DFT results

[PET-OMat-S (machine-learned potential)] GeS (germanium monosulfide), free-standing 2D crystal, biaxial strain ε∥ = +0.5% (remark: without LO-TO splitting): highest zone-center phonon = 330 cm-1
[DFT-LDA] ordered Hf0.125Ti0.875N in #10, under biaxial strain of -1.5% in the (100) plane: volume = 9.2 Å³/atom
[GGA-PBE] Nb2Mo5 in Fmmm, -1% uniaxial strain along [100]: density of states within about 0.2 eV of the Fermi level = 0.533 states/eV per atom
[GGA-PBEsol] BeZnSeTe in #156: elastic Debye temperature = 287.2 K